| Crystal | Space group | System | Theory | Conduction band minimum below the vacuum level [eV] |
|---|---|---|---|---|
| AgPb$_4$O$_4$Cl | P4/n, tetragonal | (001)-oriented surface, half a layer of Cl termination above 4 Pb, from the bulk band edges | hybrid DFT (HSE06) | 2.97 |
| BaFe2Se3 | Pmc21 | (010) surface, ending in Se over Se and 2 Fe, from the bulk band edges | r2SCAN+rVV10 | 4.91 |
| YAlO3 | Cmcm | (010) surface, ending in 2 Al over 2 O, from the bulk band edges | DFT (r2SCAN) | 2.12 |
| CuSb$_2$F$_{12}$ | P$\bar{1}$, triclinic | (100)-oriented surface, F termination above F, from the bulk band edges | r2SCAN+rVV10 | 8.09 |
| BaCa$_6$O(PO$_4$)$_4$ | R$\bar{3}$m, rhombohedral | (01$\bar{1}$2)-oriented surface, BaO termination above 2 O, from the bulk band edges | DFT (r2SCAN) | -0.29 |
| Ba$_3$Se$_4$I$_2$ | C2/c, monoclinic | (110)-oriented surface, BaI termination above Se, from the bulk band edges | hybrid DFT (HSE06) | 2.12 |
| Te2O5 | P21 | (001) surface, ending in O over Te, from the bulk band edges | hybrid DFT (HSE06) | 5.09 |
| orthorhombic GeS$_2$ | Fdd2, orthorhombic | (111)-oriented surface, S termination above Ge and S, from the bulk band edges | hybrid DFT (HSE06) | 3.66 |
| Ba$_4$Hf$_3$O$_{10}$ | I4/mmm, tetragonal | (105)-oriented surface, half a layer of Ba$_2$O termination above O, from the bulk band edges | hybrid DFT (HSE06) | -0.19 |
| ZnAl2GeN4 | I-42m | (110) surface, ending in N over 2 Al, from the bulk band edges | DFT (r2SCAN) | 2.89 |
| LaZnB5O10 | P21/c | (10-1) surface, ending in O over O, B (out of BO2), 2 O (out of BO2), O, B, BO, Zn, B and LaO3, from the bulk band edges | hybrid DFT (HSE06) | 1.28 |
| thortveitite-type In$_2$Ge$_2$O$_7$ | C2/m, monoclinic | (111)-oriented surface, O termination above InO, from the bulk band edges | DFT (r2SCAN) | 5.01 |
| BaBi2O4 | C2/m | (100) surface, ending in Bi over O, from the bulk band edges | r2SCAN+rVV10 | 1.81 |
| ZnAs2O4 | P21/c | (001) surface, ending in O over As2O, from the bulk band edges | r2SCAN+rVV10 | 2.21 |
| NaFe(SO$_4$)F·2H$_2$O | P2$_1$/m, monoclinic | (100)-oriented surface, 2 H termination above Na, from the bulk band edges | hybrid DFT (HSE06) | 1.19 |
| Sr2Ru3O8 | C2/m | (31-1) surface, ending in O over O and Ru, from the bulk band edges | DFT (r2SCAN) | 3.95 |
| reidite (ZrSiO4) | I41/a | (001) surface, ending in 2 O over ZrSi, from the bulk band edges | DFT (r2SCAN) | 3.17 |
| LiGaBr$_4$ | P2$_1$/c, monoclinic | (010)-oriented surface, Li termination above Br, from the bulk band edges | r2SCAN+rVV10 | 3.50 |
| CdI2-type SiS$_2$ | - | (0001)-oriented surface, S termination above Si, from the bulk band edges | r2SCAN+rVV10 | 5.03 |
| Hf$_7$TiO$_{16}$ | P$\bar{1}$, triclinic | (001)-oriented surface, 2 O termination above HfTi, from the bulk band edges | DFT (r2SCAN) | 3.67 |
| SrCrO4 | P21/c | (001) surface, ending in O over 2 O, from the bulk band edges | DFT (r2SCAN) | 4.71 |
| MnInGaF6 | P312 | (2-1-14) surface, ending in 2 F (out of MnInGaF4) over F, MnInGaF2 (out of MnInGaF4) and F, from the bulk band edges | hybrid DFT (HSE06) | 2.54 |
| MgTiIrAl | F$\bar{4}$3m, cubic | (100)-oriented surface, half a layer of TiAl termination above MgIr, from the bulk band edges | hybrid DFT (HSE06) | 2.31 |
| K$_3$NbS$_4$ | Pnma, orthorhombic | (001)-oriented surface, S termination above 2 K, from the bulk band edges | hybrid DFT (HSE06) | 1.22 |